Computed values

Crystal	Symmetry	System	Theory	Remark	Result
rhombohedral Sc₆TeO₁₂	R-3	lead incorporated on the scandium sublattice, 1 in 12	r2SCAN	doubtful: the cell isn't fully relaxed	energy of substitution 8.32 eV
Fe2TlSnO6	R3	Si substituting for Sn, 1 in 4	r2SCAN	-	largest local magnetic moment (spin contribution) 3.909 μB
(0001) rhombohedral SnSb₃ surface	R-3m	11.0 Å film	HISS+SOC	-	E_vac − EF 4.76 eV
Ag3Te	P63/mmc	-	r²SCAN+SOC	doubtful: it includes the strain energy of another functional's geometry	heat of formation 0.02 eV/atom